Computed values

Q: What does DFT-PBEsol give for B substituting for N (next to 3 W and 2 Zr) in ZrWN2 (P-6m2) (1 in 16)?
A: The lattice constant a is 3.651 Å, the lattice constant c is 4.389 Å, the mean distance from the doped site to its 5 nearest neighbours is 2.181 Å and the change in volume per atom is 0.801 %.